First-principles data

We ran DFT-r2SCAN on Sr2La3Fe2Nb2P2N7 (space group I4/mmm) and found that its magnetization M is 0.00 Bohr magnetons per atom.